DFT-PBEsol run on FePt4Pd [P4/mmm], spins parallel (remark: doubtful) finished: magnetic moment = 0.59 μB per atom
MS1 run on Cd1 Fe2 O4 [Imma] finished: magnetic moment = 0.00 μB per atom
AM05 run on Fe2TeS6 [P42/mnm], at 20 GPa finished: magnetic moment = 0.26 μB per atom
v2-sregTM run on Co7 Ti1 [P6̄m2], -0.75% (0001) biaxial strain (remark: doubtful) finished: magnetic moment = 1.09 μB per atom
rSCAN run on Al5 Cu4 Mn1 [P4/mmm] finished: magnetic moment = 0.23 μB per atom
DFT-r2SCAN run on NiTi [P31m], +2% uniaxial strain along [0001] finished: magnetic moment = 0.17 μB per atom
DFT-PBEsol run on Fe3PtNi4 [Pmmm], +1% uniaxial strain along [100] finished: magnetic moment = 1.37 μB per atom
HLE17 run on FeVO₄-IV finished: magnetic moment = 0.83 μB per atom